Calculated properties

indium aluminum nitride (InAl5N6) in P3m1, under +3.6% shear between [0001] and [11-20] by GGA-PBEsol → hole effective mass (harmonic mean over directions) 0.779 m_e, strain-induced change in total energy 3.909 meV/atom, σ_shear 3.081 GPa
ordered Sn0.5Ge0.5N in I-42d, under 4 GPa by r²SCAN → lattice constant a 5.519 Å, lattice constant c 7.325 Å, mass per unit volume 6.530 g/cc, mean nearest-neighbour (NN) spacing 2.027 Å, shortest Ge nearest-neighbour distance 1.858 Å, longest Ge bond length in the first coordination shell 1.858 Å